First-principles data

We ran r²SCAN on Nb3CoSb (P21/m, #11) and found that its mean Sb–neighbor distance (9 nearest neighbors) is 2.923 Å.